Calculated properties

r²SCAN run on cubic Cu (space group Fm-3m, cubic), Co_Cu-H_i pair, separated by 3.15 Å, 3 host atoms adjacent to both, 6 Cu around H, 108-site supercell finished: shortest H-Cu interatomic distance = 1.81 Å
r²SCAN run on rhombohedral Ga2O3 (space group R-3c, rhombohedral), corundum structure, (0001)[2-1-10] shear, all other stress components relaxed finished: shear component of the Cauchy stress at an imposed shear strain of 1.4% = 1.20 GPa, shear component of the Cauchy stress at an imposed shear strain of 3.5% = 2.92 GPa, shear component of the Cauchy stress at an imposed shear strain of 7% = 5.65 GPa, shear component of the Cauchy stress at an imposed shear strain of 10.5% = 7.98 GPa, shear component of the Cauchy stress at an imposed shear strain of 12.2% = 8.91 GPa, shear component of the Cauchy stress at an imposed shear strain of 14% = 9.56 GPa
r²SCAN run on polar orthorhombic HfO2 (space group Pca21, orthorhombic), (Ti_{Hf} + H_{i}) complex, charge +2, C1 symmetry, local vibrational mode: the 3rd highest of 3, a bend or wag of H across its bond to O (remark: may lie within the host's longitudinal optical band) finished: mode frequency (harmonic) = 798 cm-1
r²SCAN run on cubic diamond (C), substitutional Mn dopant, net spin 1 μB at charge 0 and 0 μB at charge -1 (remark: this method missed its lab check) finished: transition level ε(0/-1) measured from the VBM = 2.57 eV, transition level ε(0/-1) measured down from the CBM = 1.79 eV
HSE06-D3(BJ)//r2SCAN+rVV10 with a ωB97M-V cluster correction run on H-terminated Si(111) (one H per surface Si atom), reaction Si-H* + Zr(NMe2)4 → Si-Zr(NMe2)3* + HNMe2 (ligand exchange on a hydrogen-ended surface), computational cell spanning 1.15 nm^2 (remark: not checked against measurements) finished: adsorption energy E_ads of the reactant (negative = exothermic) = -0.74 eV, E(separated products) − E(separated reactants) = -0.36 eV, energy of the adsorbed products relative to the separated reactants, prior to desorption = -0.68 eV, energy change on desorption of the product molecule (adsorbed → gas) = 0.32 eV
BEEF-vdW on rescaled rev-vdW-DF2 geometries run on a layer of atomic O on the Ru(10-10) surface, 10.1 O atoms/nm² (remark: the same calculation in rev-vdW-DF2 missed its lab check on pure metals) finished: average O adsorption energy referenced to gaseous H2O less H2, negative if exothermic = 0.01 eV
r2SCAN+rVV10 run on antipolar orthorhombic (Pbca) ZrO2 with N on 1.56% of the anion sites and Cl on 1.56% of the anion sites, Zr32O62NCl cell at its equilibrium lattice parameters finished: effective coordination number of zirconium = 6.8, average bond length lav of Zr = 2.153 Å, effective coordination number of oxygen = 3.4, average bond length lav of O = 2.151 Å, effective coordination number of nitrogen = 3.9, average bond length lav of N = 2.106 Å
PBEsol on r2SCAN geometries run on RhSi (space group Pnma), dissolved Li, rich limits set by the pure elements or spontaneous vacancies, ignoring other compounds (remark: the same calculation in r2SCAN missed its lab check) finished: Q (V_Si mechanism, equilibrium, Rh-rich, from the most stable site) = 2.10 eV, Si-rich equilibrium activation enthalpy of diffusion via V_Si, with its most stable site as the zero of energy = 5.77 eV
RPBE//r2SCAN+rVV10 run on Si–Co–Si-terminated CoSi2(111) dosed from the pristine state to 16.4 adsorbed Br per nm², removal of one surface atom as CoBr3(g), in-plane supercell area: 1.10 nm2 (remark: not checked against measurements; a rebuilt layer, which a real surface needn't reach; an upper bound; its electronic state is in doubt; r2SCAN+rVV10's magnetism here may be an artefact) finished: removal energy at the easiest site found, with any ligands taken from the surface = 2.91 eV
GGA-PBEsol run on lone Hf ad-atom on Pd(100) finished: d(ad–Pd), shortest, most stable site = 2.45 Å, height above the topmost atom of the clean surface at the most stable adsorption site = 1.48 Å, Bader charge at the preferred adsorption site = 1.41 e, adatom local spin magnetic moment, magnitude, by Hirshfeld analysis at the energetically most favorable site = 0.00 μB
PBEsol ΔSCF on r2SCAN+rVV10 geometries run on TiO2(101) (anatase, clean surface), F atom (in C4F6; bonded to C; F-C 1.34 Å; one of 3 alike) of reacted hexafluorobutadiene (rearranged), at a coverage of 0.86/nm² (remark: its lab check passed, but had no case like this; other products may be lower) finished: BE(F 1s) relative to E_vac of the surface prior to adsorption (single-line experimental calibration) = 693.40 eV
r²SCAN run on Co at the coincidence interface of Mo(110) with N-terminated WC-type TaN(0001), one solute atom per 1.05 nm², matched at 15:14 surface cells, rotated by 0.4°, TaN strained by 1.4% and -0.7% (remark: not checked against measurements; an idealized interface, with no sites tried inside the TaN; the fracture surfaces are metastable) finished: ΔE_seg^s, bulk Mo substitutional site → Mo fracture surface (negative if segregation is favored) = -0.94 eV
r²SCAN run on amorphous multicomponent oxide with In, Ga and Zn cations in a mole ratio of 10:1:1, O atom (bonded to 3 In; 3.95 Å from the defect) at interstitial H (charge -1; as a hydroxyl; nearest metals Ga at 2.7 Å, Zn at 2.7 Å, In at 2.8 Å, In at 3.0 Å and In at 3.2 Å) (remark: not checked against measurements; a learned potential made the glass; it may ionize in a larger cell; metals trap two of the electrons, and in HSE06 such forms are almost never as stable as charge +1; includes a lasting rearrangement of the glass; without the cell's charged background, about 0.2 eV higher per unit of positive charge; with the core hole its sign may differ) finished: initial-state chemical shift of the O 1s binding energy from its mean in the defect-free film = -0.66 eV, O 1s binding energy shift in the initial-state approximation, relative to the same atom without the defect = 0.00 eV
r²SCAN run on InGaZnO4:Ta (R3m, 11.1% substitution on the Zn site, [Ta] = 1.4×10²¹ cm⁻³), Ga/Zn layer-ordered crystal, periodic neutral dopants on Cs sites, pristine r2SCAN cell, no SOC (remark: the same calculation in HSE06 missed its lab check; another form is close in energy, and other methods may prefer it) finished: calculated Eg(doped) − Eg(undoped), taken between host-like band edges = 0.118 eV
r2SCAN+rVV10 run on α-cristobalite SiO2(101) with a single-silanol density of 4.9 nm⁻², band of the O-H stretch of hydrogen-bonded OH bonded to Si (the higher in wavenumber of 2 such; one mode per cell) at the reacting site before the step Sn-O-H* + HfCl4 → Sn-O-HfCl3* + HCl (earlier: SnCl4 binds at O-H and loses Cl as HCl, then H2O replaces the grafted group's Cl with OH, releasing HCl (three times)), slab model with a cell area of 1.6 nm² (remark: such values missed their lab check in r2SCAN+rVV10; rough for a hydrogen-bonded group) finished: anharmonic vibrational frequency in the Morse approximation = 3164 cm-1
r2SCAN+rVV10 run on clean (0001) surface of β-Si3N4, N atom (in C6H18N3Si; bonded to 2 C and Si, and to Si of the surface; N-C 1.49 Å, N-Si 2.09 Å, N-surface Si 1.80 Å) of reacted SiH(NMe2)3 (split into C6H18N3Si (on N and Si) and H (on N)), at a coverage of 0.67/nm² (remark: the surface is metastable, as it has a lower form; other products may be lower) finished: height h above the top non-H atom of the adsorbate-free slab = 1.5 Å
r²SCAN run on hexagonal SiC (space group P63mc, hexagonal), hexagonal wurtzite, tensile loading parallel to [0001], cell otherwise free to deform finished: elastic strain energy per atom under a tensile strain of 15% = 301.6 meV atom⁻¹, elastic strain energy per atom under a tensile strain of 16.2% = 339.9 meV atom⁻¹, elastic strain energy per atom under a tensile strain of 17.5% = 377.1 meV atom⁻¹
HSE06 on r2SCAN geometries run on amorphous In-Ga-Zn oxide (In:Ga:Zn = 2:3:1), H atom (of a hydroxyl; nearest O at 1.001 and 1.66 Å; its O has Zn at 2.18 Å (which has 6 O), In at 2.20 Å (3 O), In at 2.28 Å (6 O)) at interstitial H (charge -1; as a hydroxyl; nearest metals Zn at 2.2 Å, In at 2.4 Å, In at 2.6 Å, In at 2.8 Å and Ga at 3.3 Å) (remark: such values missed their lab check, which had only other elements; a learned potential made the glass; metals trap two of the electrons, and in HSE06 such forms are almost never as stable as charge +1) finished: ²H quadrupole coupling constant C_Q = 0.195 MHz, asymmetry parameter η of the electric field gradient tensor = 0.08
r²SCAN run on hexagonal La2O3 (space group P-3m1, trigonal), (Al_{La} + Ge_{La}) complex, charge -3, atom: Ge with 2 O at 1.96 to 2.09 Å and 1 La at 3.24 Å, part of the defect finished: Ge Bader charge q (ground state) = 0.20 e
RPBE//r2SCAN+rVV10 run on fluorinated bixbyite In2O3(111), with 3.4 F per nm², reaction In* + NMe3(g) → In(NMe3)* at a top In atom (originally bonded to 3 O and 3 F), 1.78 nm² cell (remark: not checked against measurements; a state may be metastable) finished: ligand uptake energy (negative = exothermic) = 0.43 eV
HSE run on polar orthorhombic (Pca21) Hf0.25Zr0.75O2 with Ti on 6.25% of the cation sites, stress-free, one quasi-random Zr23Hf7Ti2O64 cell (remark: not checked against measurements) finished: Hill bulk modulus, BH = 178 GPa, G_VRH = 102 GPa
GGA-PBEsol run on Be/Zr co-substituted wurtzite AlN with cation-site fractions of 12.5% Be and 12.5% Zr, zero external stress, single Al36Be6Zr6N48 SQS cell, concerted ferroelectric switching via layered hexagonal geometry (remark: not checked against measurements) finished: polarization reversal barrier = 139.0 meV per formula unit, energy of the switched state relative to the initial state, with the dopant sites unchanged = -2.5 meV per formula unit, spontaneous polarization Ps (half the switched charge along c) = 119.8 μC cm⁻²
B3LYP-D4/C-PCM with no outer waters run on [Bi(C2H6NO)(C2H8NO)(H2O)4]3+ in water, distorted pentagonal bipyramidal, singlet, ligand bound by 1 alcohol O, 1 alcohol OH and 1 amine N, protonated at amine N and coordinated alcohol O; ligand, in any protonation state: ethanolamine finished: d(Bi–O, ligand alcohol) = 2.174 Å, bond length d(Bi–N) to the amine donor = 2.415 Å, bond length from Bi to the ligand's alcohol OH = 2.624 Å, minimum Bi–O(H2O) bond distance = 2.496 Å, d_max(Bi–OH2) = 2.718 Å
GGA-PBEsol run on ZrO2 + 3.12 at.% Be (cation basis), orthorhombic Pbca, antipolar, with 1.56% of O sites empty to balance the dopant charge, coherent with the (111) plane of the polar phase at -2% biaxial strain, in its own most stable orientation, one SQS supercell (Zr31BeO63) (remark: not checked against measurements) finished: shortest pseudocubic lattice parameter = 5.002 Å, intermediate pseudocubic lattice parameter = 5.050 Å, longest cell edge in the pseudocubic setting = 5.211 Å